Calculated properties

Calculations on NiRh5Pt4 (P4/mmm) with r²SCAN yield a mean spins with what they induce (Ni) of 0.79 μB.